First-principles data

RbCaRhF₆ (F-43m, #216)
functional: GW (G0W0 from r²SCAN)
computed minimum vertical band gap: 6.128 eV